Calculated properties

When BaSc4Ga5 in P4/mmm, no. 123 is calculated with BEEF-vdW, the formation energy from the elements is -0.51 eV per atom.

We ran GGA-PBEsol on Rb2CaCl2I2 in I4/mmm, no. 139 and found that its bulk elastic modulus is 17 GPa.

We ran BEEF-vdW on Co2Mo2Si3Ge in P4mm, no. 99 and found that its formation energy from the elements is -0.13 eV per atom.

When Pb2Mg2SSe3 in P3m1 (on the lattice of Pb2Cd2SSe3) is calculated with GLLB-SC, the electron effective mass m* is 0.52 m_0.